DFT results

Task: estimate the DFT (PBEsol) result for a sheet of Sn2S3Se (+6% uniaxial strain along a shortest lattice vector, other dimensions held).
Answer: computed energy gap 1.02 eV

Q: What does DFT (PBE) give for a sheet of hafnium(IV) selenide (both in-plane lattice constants changed by -0.8%)?
A: The VBM depth below vacuum is 5.66 eV.

Task: estimate the DFT (PBE) result for RuCo2Si6 (space group P-3m1) (5 GPa).
Answer: lattice parameter a 3.776 Å, unit cell dimension c 9.689 Å, crystal density 5.378 g cm⁻³ and mean nearest-neighbour distance 2.293 Å

Q: What does DFT-LDA give for RbVCrO6 (space group Imma)?
A: The mean atomic volume is 12.5 Å3/atom.

Q: What does DFT-LDA give for RhNi5Al6 (space group P4/mmm)?
A: The DOS near EF (about ±0.4 eV) is 0.389 states/eV per atom.

Q: What does DFT (PBEsol) give for K2TaNbO6 (space group P4/mmm)?
A: The enthalpy of formation is -2.68 eV atom⁻¹.

Task: estimate the DFT (PBE) result for YRh3C (space group Pm-3m).
Answer: mean atomic volume 14.5 Å3/atom

Task: estimate the revTPSS result for Ba2NbSnO6 (space group P4/mmm) (+1.6% biaxial strain in the (110) plane).
Answer: computed energy gap 0.00 eV

Task: estimate the DFT (r2SCAN) result for lithium metaantimonate (space group R-3).
Answer: conduction-band effective mass 0.44 mₑ

Task: estimate the DFT (PBE) result for W5Mo2 (space group Fmmm) (-1.5% equibiaxial strain in (001)).
Answer: maximum distance from Mo to its first-shell neighbors 2.761 Å and out-of-plane strain normal to (001) 1.214 %

Q: What does HSE06@PBE give for GeSi2N4 (space group P2_1/m) (+0.8% equibiaxial strain in (001))?
A: The computed direct band gap is 5.088 eV.

Q: What does PET-OMat-S (machine-learned potential) give for nickel cobalt sulphide (space group C2/m)?
A: The bulk modulus B is 108 GPa.

Task: estimate the DFT-LDA result for ordered Sc0.8In0.2N (space group Immm) (+2.4% [001] uniaxial strain, lateral dimensions fixed).
Answer: computed energy gap 0.38 eV

Task: estimate the DFT (PBE) result for a sheet of NbWReS6.
Answer: electron affinity χ 4.43 eV

Task: estimate the DFT (PBE) result for a sheet of ordered InSe0.5S0.5 (remark: doubtful).
Answer: electron affinity χ 4.53 eV

Q: What does DFT (PBE) give for Ti6Co16Si7 (space group Fm-3m)?
A: The mean atomic volume is 11.8 Å3/atom.